Simulation summary

Q: What does PBEsol at r2SCAN's lattice give for an Y_Hf-C_O pair in HfO2 [No. 29] (charge 0, at a 4-fold site of O, C1 symmetry, local vibrational mode: the only one, mainly a stretch of O-C) (remark: its lab check passed, but had no case like this)?
A: The harmonic wavenumber is 921 1/cm.

Q: What does rev-vdW-DF2 give for the band of the twist of CH2 bonded to C and N (mixed with the bend of OH bonded to Si; the higher in wavenumber of 2 such; one mode per cell) at the reacting site after the step O-H* + SiMe3(NC4H8) → O-SiMe2(NC4H8)* + CH4 on amorphous SiO2 with 4.1 OH per nm² (1.5 nm² cell) (remark: such values missed their lab check in r2SCAN+rVV10; one small patch, and a learned potential made the glass; the product may have lower forms)?
A: The harmonic wavenumber is 1222 1/cm.

Task: estimate the r2SCAN+rVV10 result for the band of the C-H stretch of CH3 bonded to N (the 6th highest in wavenumber of 6 such; one mode per cell) at the reacting site after the step Hf(NMe2)4 → Hf(NMe2)3* + NMe2* on adsorbate-free AlN(10-10) (simulation cell of 0.9 nm²) (remark: the product may have lower forms).
Answer: harmonic wavenumber 2538 1/cm, 0→1 transition wavenumber (Morse oscillator estimate) 2401 1/cm and vibrational wavenumber in the harmonic approximation with hydrogen exchanged for deuterium 1846 1/cm

Task: estimate the rev-vdW-DF2 result for the band of the Mo-O stretch of O bonded to Mo (one mode per cell) at the reacting site after the step MoOCl4 → MoOCl3* + Cl* on adsorbate-free Cu(111) (simulation cell of 0.9 nm²) (remark: such values missed their lab check in r2SCAN+rVV10; the product may have lower forms).
Answer: harmonic wavenumber 973 1/cm